* V3HfS3Se5 in P3m1, on the lattice of HfSn3S3Se5: rVV10 mean nearest-neighbour distance 2.578 Å, mean distance between the vanadium site and the 6 closest atoms 2.581 Å
* IrN2 in P21/c, -2.4% uniaxial strain along [010]: GLLB-SC theoretical direct band gap 1.166 eV
* TiSi2C3 in P3m1: DFT-HSE06 (remark: doubtful: it includes the strain energy of another functional's geometry) heat of formation -0.21 eV/atom
* trivanadium silicide in Pm-3m: DFT-HSE06 (remark: doubtful: it includes the strain energy of another functional's geometry) heat of formation -0.45 eV/atom; vs expt.: V3Si (cubic, Pm-3n): formation enthalpy = -150.7 kJ/mol